Calculated properties

amorphous Ta2O5 at an OH density of 4.7 per nm² on which Ru(cymene)(chd) has bound as O-Ru(cymene)(chd·H)* by taking H from a surface O-H*, reaction Ru(cymene)(chd·H)* + H2 → RuH(cymene)(chd·H)* + H* (with that H on an atom that held the fragment), slab cell with a surface area of 1.27 nm² by r2SCAN+rVV10 (remark: one patch of a glass that a learned potential made; the slab has a lower form) → H–O separation at the saddle point for the bond that forms 2.03 Å, Ru–H separation at the saddle point for the bond that forms 2.37 Å, H-H separation in the transition state, bond broken in the reaction 0.76 Å, lower bound on the magnitude of the imaginary vibrational frequency at the transition state 238 cm^-1
Mo native oxide, modeled as a-MoO3 with 4.1 OH/nm², tricarbonyl(trimethylenemethane)ruthenium adsorbed on a full inhibitor layer of butylphosphonic acid (bound by BuPO3H2 + OH* → PC4H10O3* + H2O; 3.4 per nm²), slab cell with a surface area of 1.46 nm² by r2SCAN+rVV10 (remark: one patch of a glass that a learned potential made) → closest H···O contact, H of the molecule to O of an inhibitor 2.29 Å, height of the precursor's Ru relative to the undisturbed layer's topmost non-H atom 0.7 Å, total Bader charge of the adsorbed molecule -0.01 e
clean TiN(100) surface, MoCl5 adsorbed on a full inhibitor layer of acetone (bound by acetone → C3H5O* + ½ H2; 3.4 per nm²), slab cell with a surface area of 1.78 nm² by r2SCAN+rVV10 (remark: not checked against measurements) → adsorption energy for molecular (undissociated) adsorption, negative if favorable -2.95 eV
bare Ru(10-10) slab, reaction MoO2Cl2 → MoOCl2* + O* at a full inhibitor layer of aniline (bound by aniline → C6H6N* + ½ H2; 3.3 per nm²), 0.92 nm² slab cell, gas phase at 10 Pa by transition-state theory on optB88-vdW//r2SCAN+rVV10 (remark: not checked against measurements; an unconfirmed saddle; its electronic state is in doubt; r2SCAN+rVV10's magnetism here may be an artefact; the inhibitors move aside, over an unknown barrier; with estimated vibrations) → base-10 logarithm of the reverse rate coefficient in s⁻¹ at 400 °C 12.7, log10 of the forward turnover frequency in s⁻¹ at 400 °C, neglecting the reverse reaction 4.2
bare W(110) slab, tetrakis(dimethylamido)hafnium adsorbed on a full inhibitor layer of imidazole (bound by imidazole → C3H3N2* + ½ H2; 6.1 per nm²), slab cell with a surface area of 1.48 nm² by transition-state theory on r2SCAN+rVV10 (remark: not checked against measurements; with estimated vibrations) → Arrhenius activation energy of molecular desorption at 250 °C 0.63 eV, log10 of the prefactor of molecular desorption in s⁻¹ at 250 °C 19.1, base-10 logarithm of the rate constant for desorption of the intact molecule in s⁻¹ at 150 °C 11.5, base-10 logarithm of the rate constant for desorption of the intact molecule in s⁻¹ at 250 °C 13.0
hydroxylated (0001) surface of wurtzite ZnO with 5.6 bridging OH groups per nm², reaction [C6H6N]* + Hf(NMe2)4 → NMe2* + [C6H6N]Hf(NMe2)3 (Hf(NMe2)4 = tetrakis(dimethylamido)hafnium) at a full inhibitor layer of aniline (bound by aniline + OH* → C6H6N* + H2O; 4.9 per nm²), less one molecule per cell,, 1.44 nm² slab cell, gas phase at 10 Pa by transition-state theory on HSE06-D3(BJ)//r2SCAN+rVV10 (remark: not checked against measurements; a higher saddle may lie on the way; a surface atom is drawn up, over an unknown barrier; no saddle was found; the polar slab has an unscreened field; the products lie above the transition state; with estimated vibrations) → log10 of the reactive sticking coefficient at 250 °C -32.3
a-HfO2 (6.7 OH/nm²), reaction [C3H4F3S]* + HfCl4 → Cl* + [C3H4F3S]HfCl3 at a full inhibitor layer of CF3C2H4SH (bound by CF3C2H4SH + OH* → C3H4SF3* + H2O; 3.3 per nm²), less one molecule per cell,, 1.19 nm² slab cell, gas phase at 10 Pa by transition-state theory on ωB97M-V//r2SCAN+rVV10 (remark: not checked against measurements; from a constrained structure, not a true saddle; in the adsorbed product the ligand only bridges to the surface; one patch of a glass that a learned potential made; the constraint may raise the top; the products lie above the transition state; with estimated vibrations) → log10 of the net turnover frequency in s⁻¹ at 150 °C, neglecting competing reactions -8.8, log10 of the net turnover frequency in s⁻¹ at 250 °C, neglecting competing reactions -3.6, log10 of the net turnover frequency in s⁻¹ at 350 °C, neglecting competing reactions -0.8
a-SiO2 (4.1 OH/nm²), reaction [C4H12NSi]* + Mo(MeCp)(CO)2(NO) → [C4H12NSi]Mo(MeCp)(CO)(NO)* + CO (Mo(MeCp)(CO)2(NO) = dicarbonyl(methylcyclopentadienyl)(nitrosyl)molybdenum) at a full inhibitor layer of bis(dimethylamino)dimethylsilane (bound by SiMe2(NMe2)2 + H* → SiC4H12N* + C2H7N; 2.1 per nm²), less one molecule per cell,, 1.45 nm² slab cell, gas phase at 10 Pa by transition-state theory on r2SCAN+rVV10 (remark: not checked against measurements; an unconfirmed saddle; one patch of a glass that a learned potential made; the reference layer relaxed to a lower form; the slab has a lower form; with estimated vibrations) → log10 of the pre-exponential factor for the reaction from the adsorbed state in s⁻¹ at 250 °C 11.9, log10 of the forward rate constant from the adsorbed state (s⁻¹) at 250 °C -9.1